DFT results

According to HISS, W on Hf's site near the interface of amorphous HfO2 on amorphous InGaZn4O7 (0.6 Å into the amorphous HfO2 from interface 1, at a site bonded to 5 O) (remark: one site in one model; shallow levels aren't counted) has a stable charge state at the VBM of amorphous InGaZn4O7 of 2 e and a thermodynamically stable charge state for E_F at the a-InGaZn4O7 CBM of 1 e.